{"formula": "orthorhombic ordered CGe₀.₅Si₂.₅", "sg": "Pmm2", "xc": "HISS", "calculated Eg [eV]": 0.00}
{"formula": "Ba2TeBr2", "sg": "R-3m", "xc": "HSE06+D3(BJ)", "calculated Eg [eV]": 3.45}
{"formula": "Ti2Mo2N3", "sg": "I4/mmm", "xc": "HSE06", "calculated Eg [eV]": 0.00}
{"formula": "tetragonal gallium arsenide", "sg": "P4₂/mnm", "case": "+1.2% biaxial strain in the (001) plane", "xc": "HSE06", "calculated Eg [eV]": 1.23, "experiment": "GaAs (phase not stated): band gap 1.43 eV (low-temperature grown)"}
{"formula": "trigonal CdZn₃S₃Te", "sg": "P3m1", "case": "at 0.5 GPa", "xc": "HSE06", "calculated Eg [eV]": 1.14}
{"formula": "Nb2Cr3Mo", "sg": "R-3m", "case": "-0.5% biaxial strain in the (0001) plane", "xc": "PBEsol+DMFT", "calculated Eg [eV]": 0.00}
{"formula": "trigonal YAgSeS", "sg": "P3m1", "case": "3 + 3 superlattice", "xc": "HSE06", "calculated Eg [eV]": 2.68}
{"formula": "Au2NiAg3In2", "sg": "C222", "xc": "vdW-DF-cx", "calculated Eg [eV]": 0.00}
{"formula": "SrCa", "sg": "R-3m", "case": "on the lattice of BaCa", "xc": "HSE03", "calculated Eg [eV]": 0.00}
{"formula": "A15 V₃Ir", "case": "+0.75% shear strain between [001] and [110]", "xc": "HSE06", "calculated Eg [eV]": 0.00, "experiment": "unstrained V3Ir (A15, Pm-3n): band gap 0 eV (a metal, no gap)"}
{"formula": "tetragonal Ti₂HfNbC₄", "sg": "P4mm", "xc": "r2SCAN", "calculated Eg [eV]": 0.00}
{"formula": "monoclinic CdMgZnSSe₂", "sg": "Cc", "case": "-0.75% uniaxial strain along [010]", "xc": "DD-r2SCANH", "calculated Eg [eV]": 3.31}